Computed values

At the GGA-PBEsol level, the (0001) surface plane of rhombohedral I3 In1 Sn1 (R3̄) (7.8 Å film) shows a VBM depth below vacuum of 4.69 eV.
At the TASK level, the (112̄0) surface plane of trigonal Al1 Ca1 H1 Si1 (P3m1) (8.2 Å film) shows a VBM depth below vacuum of 4.23 eV.
According to r2SCAN+rVV10, the (010) surface plane of monoclinic Cd1 Cu2 Ge1 S3 Se1 (Cm) (3.9 Å film) has a VBM depth below vacuum of 5.91 eV.
According to OFR2, the (110) surface plane of tetragonal Be1 Ge1 N2 (I4̄2d) (8.9 Å film) has a VBM depth below vacuum of 5.86 eV.
At the HISS level, the (110) surface plane of monoclinic Cu2 Ge3 O8 (C2/m) (9.7 Å film) (remark: not the ground state) shows a VBM depth below vacuum of 8.74 eV.
At the HSEsol level, a neutral Mo-site vacancy (V_Mo) in a sheet of ordered W₀.₅Mo₀.₅S₂ (24-atom cell) shows a VBM depth below vacuum of 6.23 eV.
According to r2SCAN+D3(BJ), a Ge dopant on an As site (Ge_As) (site 2 of 2) in a sheet of As2 O3 (1 in 8) (remark: doubtful) has a VBM depth below vacuum of 6.06 eV.
At the HSE level, the (11-20) surface of RbK3Na2As2 (P3m1) (13.3 Å film) shows a VBM depth below vacuum of 2.95 eV.
At the r²SCAN level, the (001) surface plane of tetragonal Ca1 Cs2 F4 (I4/mmm) (22.1 Å film) shows a VBM depth below vacuum of 6.33 eV.
At the GGA-PBEsol level, the (010) surface of Cu2ZnSiO4 (C2/m) (4.2 Å film) shows a VBM depth below vacuum of 4.88 eV.
According to HSE06+D3, a 2D form of lizardite (Mg₃H₄Si₂O₉) (P31m) (2 layers) (remark: doubtful) has a VBM depth below vacuum of 1.48 eV.
According to GGA-PBEsol, the (100) surface plane of orthorhombic Cd1 Pb3 S4 (Imm2) (8.1 Å film) has a VBM depth below vacuum of 4.82 eV.